Simulation summary

compound & space group & case & theory & remark & result \\
\hline
InAsO$_4$ & Pnma, orthorhombic & at 300 K & r2SCAN & - & phonon frequency below which 50% of the heat is carried 51 cm-1; phonon frequency below which 90% of the heat is carried 151 cm-1 \\
Rb$_2$Se$_2$ & P-62m, hexagonal & conduction-band electrons & r²SCAN with spin–orbit coupling & The undoped crystal's own electrons and holes change the coefficient by 10 μV/K or more up to 10¹⁸ per cm³ at 900 K, and the second set's often at heavier doping and lower temperature too. Those values hang on the gap, and on giving electrons and holes the same relaxation time. r2SCAN usually makes a gap too narrow. HSE06 gives these bands a gap of 1.74 eV & peak thermoelectric power factor per relaxation time at 300 K 21 ×10¹⁰ W/(m K² s); peak thermoelectric power factor per relaxation time at 600 K 53 ×10¹⁰ W/(m K² s); peak thermoelectric power factor per relaxation time at 900 K 83 ×10¹⁰ W/(m K² s) \\
Ag$_3$TaTe$_2$Se$_2$ & Cmm2, orthorhombic & conduction-band electrons & HSE06 with spin–orbit coupling & - & thermoelectric power at 900 K and a carrier density of 1e+18 cm⁻³ -726 μV K⁻¹; thermoelectric power at 900 K and a carrier density of 1e+19 cm⁻³ -528 μV K⁻¹; thermoelectric power at 900 K and a carrier density of 1e+20 cm⁻³ -331 μV K⁻¹; thermoelectric power at 900 K and a carrier density of 1e+21 cm⁻³ -138 μV K⁻¹ \\
Ca$_2$CdTeO$_6$ & P2$_1$/c, monoclinic & - & r2SCAN & - & root-mean-square displacement of Ca along one axis at 298 K 0.087 Å; root-mean-square displacement of Cd along one axis at 298 K 0.079 Å; root-mean-square displacement of Te along one axis at 298 K 0.058 Å; root-mean-square displacement of O along one axis at 298 K 0.092 Å \\